| Formula | Symmetry | Functional | Remark | Result |
|---|---|---|---|---|
| Ni(111) on an orthorhombic perovskite-type LaScO$_{3}$(001) substrate | - | r2SCAN+rVV10 | this method failed a lab check: a work of adhesion's change between two substrates | W$_{sep}$ 1.65 J m⁻²; effective work of adhesion min(W$_{sep}$, 2γ_metal) 1.65 J m⁻²; angle of contact 109 deg |
| Co$_{2}$Si(101) covered by Na(110), fit 3 | - | r2SCAN+rVV10 | - | W$_{sep}$ 1.62 J m⁻²; shortest nearest-neighbour distance across the interface 2.78 Å; Φ(Na) − Φ(Co$_{2}$Si) -1.94 eV |
| RuS$_{2}$(100)/orthorhombic SrZrO$_{3}$(010) stack | - | r2SCAN+rVV10 with HSE06 band edges | - | E$_{v}$(RuS$_{2}$) - E$_{v}$(SrZrO$_{3}$) 0.895 eV; E$_{c}$(RuS$_{2}$) - E$_{c}$(SrZrO$_{3}$) -2.66 eV |
| Si(100) covered by BP(110), fit 3 | - | r2SCAN+rVV10 | - | shortest nearest-neighbour distance across the interface 2.03 Å |
| Mo contact to GaSb(110) | - | r²SCAN | - | interface energy E$_{int}$ 0.936 J m⁻² |
| bilayer Au$_{2}$Se$_{3}$O$_{10}$ | - | r2SCAN+rVV10 | - | work of separation W$_{sep}$ 0.389 J m⁻²; shear-mode force constant per unit area 33.0 GPa/nm; van der Waals gap (nucleus to nucleus) 0.291 Å |
| P63/mcm Ta5N6(0001) on Fm-3m Au(111) | - | r2SCAN+rVV10 | - | W$_{sep}$ 3.00 J m⁻²; shortest nearest-neighbour distance across the interface 2.82 Å; Φ(Ta$_{5}$N$_{6}$) − Φ(Au) -1.29 eV |
| NdAlO$_{3}$(0001) covered by ZrW$_{2}$(111), fit 3 | - | r2SCAN+rVV10 | - | shortest nearest-neighbour distance across the interface 2.08 Å; interface dipole potential step ΔV 0.0739 eV |
| F-43m InP(110) on R3m BaTiO3(11-20) | - | r2SCAN+rVV10 | - | W$_{sep}$ 1.12 J m⁻²; shortest nearest-neighbour distance across the interface 2.22 Å; interface dipole potential step ΔV 1.63 eV |
| cubic HfO$_{2}$(110)/Gd$_{2}$Sn$_{2}$O$_{7}$(110) stack | - | r2SCAN+rVV10 with HSE06 band edges | 4f levels left out | E$_{v}$(HfO$_{2}$) - E$_{v}$(Gd$_{2}$Sn$_{2}$O$_{7}$) 0.664 eV; E$_{c}$(HfO$_{2}$) - E$_{c}$(Gd$_{2}$Sn$_{2}$O$_{7}$) 1.54 eV |
| Cu$_{2}$GeS$_{3}$(010) covered by Ca$_{2}$Si(011) | - | r2SCAN+rVV10 | - | W$_{sep}$ 1.71 J m⁻²; shortest nearest-neighbour distance across the interface 2.31 Å; interface dipole potential step ΔV -2.06 eV |
| CdBr$_{2}$(0001) [4H polytype]/rhombohedral Al$_{2}$O$_{3}$(0001) stack | - | r2SCAN+rVV10 with HSE06 band edges | - | E$_{v}$(CdBr$_{2}$) - E$_{v}$(Al$_{2}$O$_{3}$) -0.792 eV; E$_{c}$(CdBr$_{2}$) - E$_{c}$(Al$_{2}$O$_{3}$) -5.10 eV |
| Gd$_{2}$Ti$_{2}$O$_{7}$(100)/TeO$_{3}$(01-12) stack | - | r2SCAN+rVV10 with HSE06 band edges | 4f levels left out | E$_{v}$(Gd$_{2}$Ti$_{2}$O$_{7}$) - E$_{v}$(TeO$_{3}$) -0.381 eV; E$_{c}$(Gd$_{2}$Ti$_{2}$O$_{7}$) - E$_{c}$(TeO$_{3}$) 0.963 eV |
| Fmmm Rb2P3(111) on P-3m1 La2O2Se(01-11) | - | r2SCAN+rVV10 | - | W$_{sep}$ 0.436 J m⁻²; shortest nearest-neighbour distance across the interface 2.71 Å; interface dipole potential step ΔV -0.853 eV |
| Pd$_{4}$Se(001) covered by Pt(111), fit 4 | - | r2SCAN+rVV10 | - | W$_{sep}$ 3.29 J m⁻²; shortest nearest-neighbour distance across the interface 2.56 Å; Φ(Pt) − Φ(Pd$_{4}$Se) 0.906 eV |
| cubic HfO$_{2}$(111)/Bi$_{2}$Te$_{2}$S(0001) stack | - | r2SCAN+rVV10 with HSE06 band edges | - | E$_{v}$(HfO$_{2}$) - E$_{v}$(Bi$_{2}$Te$_{2}$S) -2.17 eV; E$_{c}$(HfO$_{2}$) - E$_{c}$(Bi$_{2}$Te$_{2}$S) 3.03 eV |
| cubic TaN(100) covered by Ra(110) | - | r2SCAN+rVV10 | - | W$_{sep}$ 1.01 J m⁻²; shortest nearest-neighbour distance across the interface 2.85 Å; Φ(Ra) − Φ(TaN) -0.678 eV |
| Ba$_{4}$Ta$_{2}$O$_{9}$(0001) covered by CoSi(111) | - | r2SCAN+rVV10 | - | shortest nearest-neighbour distance across the interface 1.64 Å; interface dipole potential step ΔV 3.42 eV |
| P6/mmm ThNi2(10-10) on Immm Li2PdO2(001) | - | r2SCAN+rVV10 | - | shortest nearest-neighbour distance across the interface 1.83 Å; interface dipole potential step ΔV 1.36 eV |
| LiSiSe$_{2}$ | P-1, no. 2 | r²SCAN | - | volumetric mass density 3.52 g/cm^3; energy relative to competing phases -4 meV per atom; cohesive energy 3.69 eV atom⁻¹ |
| Pm-3m LaMg(111) on R-3m B13C2(0001) | - | r2SCAN+rVV10 | - | W$_{sep}$ 4.37 J m⁻²; shortest nearest-neighbour distance across the interface 2.38 Å; Φ(LaMg) − Φ(B$_{13}$C$_{2}$) -2.84 eV |
| Ag(111) deposited on CaO$_{2}$H$_{2}$(0001) | - | r2SCAN+rVV10 with HSE06 band edges | this method failed a lab check: a barrier's change between two metals on one substrate | barrier height Φ$_{Bn}$ 3.60 eV; barrier height Φ$_{Bp}$ 2.54 eV |
| α-W(100) deposited on triclinic HfZrO$_{4}$(001) [baddeleyite (001)] | - | r2SCAN+rVV10 with HSE06 band edges | this method failed a lab check: a barrier's change between two metals on one substrate | barrier height Φ$_{Bn}$ 1.44 eV; barrier height Φ$_{Bp}$ 3.93 eV |
| Ca(111) covered by TmAu(110) | - | r2SCAN+rVV10 | - | W$_{sep}$ 1.59 J m⁻²; shortest nearest-neighbour distance across the interface 2.94 Å; Φ(TmAu) − Φ(Ca) 0.501 eV |
| PtAs$_{2}$(110)/WSe$_{2}$(0001) stack, fit 2 | - | r2SCAN+rVV10 with HSE06 band edges | - | E$_{v}$(PtAs$_{2}$) - E$_{v}$(WSe$_{2}$) -0.0818 eV; E$_{c}$(PtAs$_{2}$) - E$_{c}$(WSe$_{2}$) -0.782 eV |
| Ba$_{2}$PdF$_{6}$(100) covered by Au(100) | - | r2SCAN+rVV10 | this method failed a lab check: work of separation | W$_{sep}$ 0.483 J m⁻² |
| AuSn(10-11) deposited on Ba$_{2}$OTe(001) | - | r2SCAN+rVV10 with HSE06 band edges | this method failed a lab check: a barrier's change between two metals on one substrate | barrier height Φ$_{Bn}$ 0.963 eV; barrier height Φ$_{Bp}$ 1.45 eV |
| KTaO$_{3}$(110) covered by CuInS$_{2}$(110) | - | r2SCAN+rVV10 | - | W$_{sep}$ 1.09 J m⁻²; shortest nearest-neighbour distance across the interface 2.22 Å; interface dipole potential step ΔV 0.838 eV |
| cubic BN(110) covered by Pd(100) | - | r2SCAN+rVV10 | this method failed a lab check: work of separation | W$_{sep}$ 1.89 J m⁻² |
| Pb impurity in Cu at T = 500 K | - | r²SCAN | - | Gibbs free energy of grain boundary segregation -0.897 eV; segregation energy at the most favourable site -1.33 eV; solute relaxation volume 14.3 Å³ |
| BaMg$_{2}$As$_{2}$(0001) covered by TiRe(111) | - | r2SCAN+rVV10 | this method failed a lab check: work of separation | W$_{sep}$ 2.88 J m⁻² |
| Pt$_{3}$Sn(111) on a BaO-terminated cubic perovskite-type BaZrO$_{3}$(001) substrate | - | r2SCAN+rVV10 | - | equilibrium interfacial distance d$_{0}$ 2.73 Å |